β-Al0.75In0.25GaO3/β-Al1.5In0.25Ga0.25O3 on β-Al1.25In0.5Ga0.25O3(−201)
functional: a dielectric-dependent hybrid + spin-orbit coupling
remark: this method failed a lab check: barrier for holes
hole barrier from the first layer into the second: 0.265 eV

AlGaN (Al content 87.5%)/AlN heterojunction, strained to AlN (10−10)
functional: HSE06 + spin-orbit coupling
remark: this method failed a lab check: barrier for holes
hole barrier from the first layer into the second: 0.104 eV

PbSnO₃/SrSnO₃ heterojunction, strained to BaSnO₃ (001)
functional: a dielectric-dependent hybrid + spin-orbit coupling
hole barrier from the first layer into the second: 0.997 eV
computed first layer's gap: 2.99 eV
computed second layer's gap: 3.93 eV

NaTa₀.₂₅Sb₀.₇₅O₃/PbTiO₃ heterojunction, strained to SrTiO₃ (001)
functional: a dielectric-dependent hybrid + spin-orbit coupling
hole barrier from the first layer into the second: -1.88 eV
computed first layer's gap: 4.32 eV
computed second layer's gap: 2.41 eV